DFT results

formula; symmetry; system; theory; ¹⁷O hyperfine coupling (A_xx + A_yy + A_zz)/3 [MHz]; electron–nuclear dipolar coupling constant T for ¹⁷O (A∥ = A_iso + 2T) [MHz]; nuclear quadrupole coupling constant of ¹⁷O [MHz]; EFG asymmetry parameter η; site spin magnetisation (Voronoi-cell integration) [electrons]; PAW-sphere s spin population of the atom [electrons]
monoclinic HfO2; P21/c, monoclinic; complex formed by copper at an interstitial site and a zirconium atom occupying a hafnium lattice site, charge +2, spin 1/2, about C1 symmetry, nucleus: O with 1 Cu at 1.90 Å and 3 Hf at 2.14 to 2.20 Å, 1.9 Å from the atom with the most spin, the lower in isotropic coupling's size of 2 such; HSE06; -32.5; -16.6; -3.27; 0.48; 0.090; 0.004